Computed values

At the DD-PBE0 on HSE06 geometries level, N on Si's site in zinc-blende SiGe (space group F-43m) (an ordered alloy, charge 0, spin 1/2, about Td symmetry, nucleus: Si with 4 Ge at 2.40 to 2.42 Å, 6.2 Å from the atom with the most spin, mean of 12 alike) (remark: the isotropic part lacks core polarization) shows an A_iso(²⁹Si) of -12.5 MHz and a ²⁹Si anisotropic hyperfine parameter b (with A∥ = a + 2b) of -0.65 MHz.
According to PBEsol on r2SCAN+rVV10 geometries, an unsupported (011) nanosheet comprising 7 cationic layers of orthorhombic Pca21-HfO2 (without surface passivation, polar axis along [001]) (remark: not checked against measurements; includes the effect of the field from its faces' net charge; it may have no barrier to the lower form; only metastable) has a surface excess energy per unit area relative to the parent crystal, averaged over both sides of 1.784 J m-2 and a relative energy with the bulk monoclinic (P21/c) phase set to zero of 650.8 meV per cation.